DFT results

Task: estimate the r2SCAN result for an O atom (bonded to 2 In and 2 Ga; 2.94 Å from the defect) at an O vacancy holding two H (charge 0; as two H on metals; the missing O was bonded to 1 In and 2 Ga; nearest metals Ga at 2.1 Å, In at 2.1 Å, Ga at 2.4 Å, Ga at 3.2 Å and In at 3.7 Å) in amorphous In-Ga-Zn oxide (In:Ga:Zn = 3:2:1) (remark: not checked against measurements; a learned potential made the glass; with the core hole its sign may differ).
Answer: initial-state O 1s binding-energy shift (relative to its element's mean in the defect-free film) -0.01 eV and initial-state O 1s binding-energy shift (relative to the same atom without the defect) 0.14 eV

Task: estimate the ωB97M-V//ωB97X-D3(BJ) result for the gas-phase ligand exchange RuHCl3 + SiH4 → RuH2Cl2 + SiH3Cl (remark: not checked against measurements; a ground state's spin is unsure).
Answer: reaction enthalpy at 298 K -87.0 kJ/mol, Gibbs energy of reaction at 100 °C and 1 bar -97.4 kJ/mol, Gibbs energy of reaction at 200 °C and 1 bar -100.5 kJ/mol, Gibbs energy of reaction at 300 °C and 1 bar -103.7 kJ/mol and Gibbs energy of reaction at 400 °C and 1 bar -106.9 kJ/mol

Q: What does rev-vdW-DF2 give for an ordered monolayer of the amine C18H39N (R-NH2 → RNH2*, R = octadecyl) on uncovered (10-10) surface of hexagonal wurtzite-type ZnO (coverage 2.98 molecules nm⁻², 1 per surface cell) (remark: this kind of calculation missed its lab check; such tilts were far too large)?
A: The tilt of the tails from the surface normal is 59 degrees.

Q: What does r²SCAN ΔSCF on r²SCAN+rVV10 geometries give for a C atom (in C6H20GeHfN3O3; bonded to 3 H and N; one of 6 alike) of the adsorbed product of the step Ge-O-H* + Hf(NMe2)4 → Ge-O-Hf(NMe2)3* + HNMe2 (earlier: GeCl4 binds at O-H and loses Cl as HCl, then H2O replaces the grafted group's Cl with OH, releasing HCl (three times)) on (101) face of alpha-cristobalite SiO₂ carrying 4.9 hydroxyls per square nanometre as single silanols (adsorbed at a surface density of 0.61 × 10¹⁴ per cm²) (remark: not checked against measurements; the product may have lower forms)?
A: The core-level C 1s binding-energy shift (relative to C bonded to 3 H and N in gaseous Hf(NMe2)4, a mean over 8 such atoms) is -0.32 eV, the initial-state part of the C 1s shift (relative to C bonded to 3 H and N in gaseous Hf(NMe2)4, a mean over 8 such atoms) is 0.24 eV and the final-state (screening) part of the C 1s shift (relative to C bonded to 3 H and N in gaseous Hf(NMe2)4, a mean over 8 such atoms) is -0.56 eV.